{"formula": "amorphous HfO2 with 6.7 OH per nm²", "case": "reaction C4H12NSi* + H2O → C4H13NOSi + H* at a full inhibitor layer of bis(dimethylamino)dimethylsilane (bound by SiMe2(NMe2)2 + H* → SiC4H12N* + C2H7N; 1.7 per nm²), 1.19 nm² cell", "xc": "rev-vdW-DF2//r2SCAN+rVV10", "remark": "r2SCAN+rVV10 missed its lab check on layers' densities and losses; one patch of a glass that a learned potential made; the saddle covers only part of the step", "E_a from the adsorbed state [eV]": 1.47, "E_TS − E(separated reactants) [eV]": 0.89}
{"formula": "fifth intermediate in the aqueous cleavage of the Si-N bond of Si(NH2)2(OH)-NHSiH3 (a cluster model of silicon nitride) by acetic acid", "case": "3 further explicit waters, etchant at 1 mol/L, associative path; at this point: adduct", "xc": "ωB97M-V/SMD//B3LYP-D4", "Si-N Wiberg bond order (bond to the leaving group)": 0.48, "IAO net charge q(Si) of the central atom [e]": 1.75, "q_IAO(leaving N) [e]": -0.96}
{"formula": "Al(CH3CH(CH2)CH3)Br2* → Al(CH3CH(CH2)CH3)Br* + Br* on the Al-terminated Al3Ti(110) surface", "xc": "rev-vdW-DF2", "remark": "this method puts whole depositions too far uphill", "ΔE_rxn (species adsorbed separately) [eV]": 0.12}
{"formula": "gaseous [W(OH)5]2", "xc": "ωB97M-V//PBE0-D3(BJ)", "remark": "a ground state's spin is unsure", "multiplicity (2S + 1) of the ground state": 3}
{"formula": "H atom transfer from adsorbed CH3CNC(CH2)CH2 to the Al-terminated θ-CuAl2(001) surface, leaving CH2C(CH2)NCCH2*", "xc": "RPBE//rev-vdW-DF2", "remark": "not checked against measurements; the surface itself rearranges", "ΔE_rxn (species adsorbed separately) [eV]": 0.23}
{"formula": "Mo", "sg": "Im-3m", "case": "solute Al on the (110) surface, unreconstructed, with the step along [1-11], on the vicinal (5 4 -1) surface with terraces 11.5 Å wide, one Al per 8.1 Å of step, with Al in place of a top-layer Mo atom at the step's foot", "xc": "PBEsol", "vertical position with respect to the bulk-terminated step edge (positive upward) [Å]": -2.10, "Δx from the unrelaxed step edge (+x towards the lower terrace) [Å]": 1.39, "nearest Al–Mo separation [Å]": 2.72}
{"formula": "diamond cubic Si", "sg": "Fd-3m", "case": "C on Si's site next to Sb on Si's site, charge -1, Cs but nearly C3v symmetry, local vibrational mode: the highest of 2", "xc": "PBEsol at r2SCAN's lattice", "harmonic mode frequency ω (64-site supercell, Brillouin zone sampled at one point) [cm^-1]": 757}
{"formula": "SiH3Cl surface species on tetragonal MoSi2(110) with Mo and Si in the outermost layer", "xc": "r2SCAN+rVV10//rev-vdW-DF2", "remark": "the same calculation in rev-vdW-DF2 missed its lab check", "chemisorption or physisorption energy (negative if bound) [eV]": -1.63, "ΔE_f (vs. SiH4(g), HCl(g), H2(g)) [eV]": -2.42}
{"formula": "oxygen-deficient tetragonal ZrO2 (P42/nmc), 6.25% of O sites vacant with no charge compensation", "case": "stress-free, Zr32O60 cell", "xc": "HSE06 on r2SCAN+rVV10 geometries", "remark": "the same calculation in r2SCAN+rVV10 missed its lab check", "energy difference from the polar Pca2_1 phase, E − E(Pca2_1) [meV per formula unit]": 8.4}
{"formula": "B19 WIr", "sg": "#51", "case": "r2SCAN structure, axes b < a < c", "xc": "HSE06", "mean Fermi velocity v_F [×10⁵ m/s]": 7.85}
{"formula": "argon–iodine neutral-atom pair in isolation", "case": "lowest electronic state found", "xc": "scalar-relativistic r2SCAN", "highest occupied one-electron energy level at an internuclear separation of 1.2 Å [eV]": -1.48, "highest occupied one-electron energy level at an internuclear separation of 1.3 Å [eV]": -2.55, "highest occupied one-electron energy level at an internuclear separation of 1.4 Å [eV]": -2.52, "highest occupied one-electron energy level at an internuclear separation of 1.5 Å [eV]": -2.51, "highest occupied one-electron energy level at an internuclear separation of 1.6 Å [eV]": -2.50, "highest occupied one-electron energy level at an internuclear separation of 1.8 Å [eV]": -2.81}
{"formula": "the reaction Ta(CH3C(CH2)CH3)Br4* → TaBr4* + CH3C(CH2)CH3* on Al-terminated Al3Ta(110)", "xc": "harmonic transition-state theory on optB88-vdW//rev-vdW-DF2", "remark": "the same calculation in rev-vdW-DF2 missed its lab check on barriers", "log10 of the forward rate constant in s⁻¹ at 200 °C": 8.4, "log10 of the forward rate constant in s⁻¹ at 300 °C": 9.2, "log10 of the forward rate constant in s⁻¹ at 400 °C": 9.8, "log10(k_rev/s⁻¹) at 300 °C, per site at unit coverages": -0.6}